Computed values

DFT (r2SCAN) run on Mg3Sr [Fm-3m] finished: formation energy from the elements = -0.02 eV/atom
SCAN run on Al2SnTe [I-42d, no. 122] (remark: doubtful: it includes the strain energy of another functional's geometry) finished: formation energy from the elements = -0.13 eV/atom
DFT (PBEsol) run on LuGaSe2 [Pm] finished: formation energy from the elements = -1.20 eV/atom
DFT (LDA) run on RbTlSe [R3m, no. 160] (remark: doubtful: it includes the strain energy of another functional's geometry) finished: formation energy from the elements = -0.68 eV/atom
r2SCAN+D3(BJ) run on Mg3Ga3Si2TaO14 [P321, no. 150] finished: formation energy from the elements = -2.70 eV/atom
vdW-DF-cx run on YSc5AlN7 [R3m, no. 160] (remark: doubtful: it includes the strain energy of another functional's geometry) finished: formation energy from the elements = -1.96 eV/atom
hybrid DFT (HSE06) run on MoZnAl2 [I4/mmm] (remark: doubtful: it includes the strain energy of another functional's geometry) finished: formation energy from the elements = -0.31 eV/atom
TM run on ZrTaNb2 [Fm-3m, no. 225] finished: formation energy from the elements = 0.08 eV/atom
BEEF-vdW run on Pd3Ir3GeSi2 [P-6, no. 174] finished: formation energy from the elements = -0.44 eV/atom
DFT (LDA) run on HfRh2Fe [P4/mmm] (remark: not the ground state; doubtful: it relaxed to a cell whose proportions differ from the given one's by over 8%) finished: formation energy from the elements = -0.54 eV/atom
DFT (PBEsol) run on Cs2ThPbSeS3 [Pm, no. 6] finished: formation energy from the elements = -1.39 eV/atom
DFT (PBEsol) run on Hf3NbN4 [P-6m2, no. 187] finished: formation energy from the elements = -1.69 eV/atom
hybrid DFT (HSE06) run on HgInPSe [R3m] finished: formation energy from the elements = -0.34 eV/atom
DFT (r2SCAN) run on LiSb3O4Br2 [Amm2] finished: formation energy from the elements = -1.42 eV/atom
DFT (r2SCAN) run on SrPtP [P-6m2, no. 187] finished: formation energy from the elements = -1.25 eV/atom
hybrid DFT (HSE06) run on CaGaAlS4 [Cmcm, no. 63] finished: formation energy from the elements = -1.37 eV/atom
RPA@r2SCAN run on AuAlS2 [P63/mmc] finished: formation energy from the elements = -0.96 eV/atom
PET-OMAD-S (machine-learned potential) run on Ta2Au2In [I4/mmm, no. 139] finished: formation energy from the elements = -0.04 eV/atom
DFT (r2SCAN) run on La3ZnN [P4/mmm, no. 123] finished: formation energy from the elements = -0.75 eV/atom
DFT (PBEsol) run on Ag4Ge2S4TeSe [Cm, no. 8] finished: formation energy from the elements = -0.18 eV/atom
DFT (r2SCAN) run on KNaLi2S2 [P4mm, no. 99] finished: formation energy from the elements = -1.41 eV/atom
PET-OMat-S (machine-learned potential) run on NiGaSb [R-3m] finished: formation energy from the elements = -0.20 eV/atom
DFT (PBEsol) run on CsIn2 [Imma, no. 74] finished: formation energy from the elements = -0.12 eV/atom
DFT (r2SCAN) run on SrAu2Cd [R-3m, no. 166] finished: formation energy from the elements = -0.61 eV/atom
PET-OMat-S+D3(BJ) (machine-learned potential) run on InGaSSe [R3m, no. 160] finished: formation energy from the elements = -0.54 eV/atom
DFT (r2SCAN) run on Na6OTe2 [Fm-3m] finished: formation energy from the elements = -1.14 eV/atom
DFT (r2SCAN) run on NbSi4C5 [P3m1, no. 156] finished: formation energy from the elements = -0.16 eV/atom
DFT (r2SCAN) run on AgIn3As2Te2 [P-4m2, no. 115] finished: formation energy from the elements = -0.37 eV/atom
DFT (PBEsol) run on ZrTiSb2O [C2/m, no. 12] finished: formation energy from the elements = -1.20 eV/atom
DFT (r2SCAN) run on ZrVP [P-62m, no. 189] (remark: doubtful) finished: formation energy from the elements = -1.18 eV/atom
WC run on La2LuO3 [P-3m1, no. 164] finished: formation energy from the elements = -2.93 eV/atom
DFT (PBEsol) run on Be4SO7 [F-43m, no. 216] (remark: doubtful: two programs disagree under PBEsol) finished: formation energy from the elements = -2.06 eV/atom